{"compound": "NiSi2(597) surface", "system": "structure: fluorite (C1), reconstruction: none, vicinal to: (111), terrace termination: full Si-Ni-Si layer, edge termination: second lowest in PBEsol energy at mid-range μ, least coordinated atom: Si (CN 5), Si surplus over bulk and terraces: 1 per period", "method": "RPBE on rescaled PBEsol geometries", "remark": "not checked against measurements", "workfunction [eV]": 4.58}
{"compound": "TiAl3", "space_group": "I4/mmm", "system": "(100) surface, D022 structure, 15.3 Å slab, relaxed in the 1×1 cell, cut between atomic planes 1.91 Å apart, with Ti and Al outermost on both sides", "method": "r²SCAN", "remark": "r2SCAN probably overstates the clean faces' magnetism", "workfunction [eV]": 4.41}
{"compound": "MoSi2", "system": "(3 3 -2) surface, C11b structure, unreconstructed, vicinal to (110), lowest-energy edge termination in PBEsol at midway chemical potentials, whose least coordinated atom is Si with 5 neighbours, with 1 more Si atom per period than the crystal and its terraces would have", "method": "LDA on rescaled PBEsol geometries", "remark": "not checked against measurements", "workfunction [eV]": 4.48}
{"compound": "Cu", "space_group": "Fm-3m", "system": "cleavage through a sheet of Rh on Cu sites in the (100) plane, 3.92 Rh per nm² or 1 per 4 primitive cells of the plane, neutral cell, cut between atomic planes 1.79 Å apart, with Rh on the relaxed surface after cleaving", "method": "r²SCAN", "workfunction (of the face with Rh) [eV]": 4.84}
{"compound": "NiSi(110) surface", "space_group": "Pnma, #62", "system": "MnP-type structure, axes b < a < c, 16.8 Å slab, relaxed in the 1×1 cell, a corrugated cut whose sides interlock by 0.40 Å, with Si outermost on both sides", "lab value": "NiSi (Pnma): work function 4.82 eV", "method": "r²SCAN", "workfunction [eV]": 4.73}
{"compound": "Ni(111) (biaxial strain ε = −3%)", "method": "r2SCAN+rVV10", "workfunction [eV]": 5.09}
{"compound": "Pd2Si(10-10) surface", "space_group": "P-62m, #189", "system": "Fe2P-type structure, 16.8 Å slab, relaxed in the 1×1 cell, cut between atomic planes 1.49 Å apart, with Pd and Si outermost on one side and Pd on the other", "method": "r²SCAN", "remark": "may depend on the slab's thickness; the slab may have begun to change phase, so it may depend on the thickness", "workfunction (on the side cut with Pd and Si outermost) [eV]": 4.58, "workfunction (on the side cut with Pd outermost) [eV]": 4.60}
{"compound": "Ir(110) surface", "space_group": "Fm-3m, #225", "system": "unreconstructed surface", "lab value": "Ir (fcc, Fm-3m): work function 5.42 eV (single crystal, (110) face, field emission retarding potential)", "method": "LDA on rescaled PBEsol geometries", "remark": "not checked against measurements", "workfunction [eV]": 5.30}
{"compound": "ZnTe", "space_group": "F-43m", "system": "(111) surface, 21.2 Å slab, relaxed in the 1×1 cell, cut between atomic planes 2.65 Å apart, with Zn outermost on one side and Te on the other", "method": "r²SCAN", "remark": "may depend on the slab's thickness", "workfunction (on the side cut with Zn outermost) [eV]": 3.17, "workfunction (on the side cut with Te outermost) [eV]": 6.43}
{"compound": "TiN", "space_group": "Fm-3m, #225", "system": "brittle cleavage along a (100) sheet of Sc solutes occupying Ti lattice sites, 1 Sc per 4 primitive 2D cells (2.79 nm⁻²), neutral cell, 2.12 Å interlayer gap at the cut, mixed Ti/N termination on both sides, Sc at the relaxed free surface after fracture", "method": "r²SCAN", "workfunction (of the face with Sc) [eV]": 2.46}
{"compound": "Y", "space_group": "P63/mmc", "system": "(01-12) surface, 17.0 Å slab, relaxed in the 1×1 cell, cut between atomic planes 1.42 Å apart", "lab value": "Y (hcp, P63/mmc): work function 3.1 eV (polycrystal)", "method": "r²SCAN", "remark": "a lower, probably false magnetic state was set aside", "workfunction [eV]": 2.83}
{"compound": "WSi2", "system": "(320) surface, C11b structure, unreconstructed, vicinal to (110)", "method": "GGA-PBEsol", "remark": "not checked against measurements", "workfunction [eV]": 4.54}
{"compound": "W(312) surface", "space_group": "Im-3m, #229", "system": "non-reconstructed, misoriented from the (211) plane", "lab value": "W (bcc, Im-3m): work function 4.5 eV", "method": "GGA-PBEsol", "remark": "not checked against measurements", "workfunction [eV]": 4.52}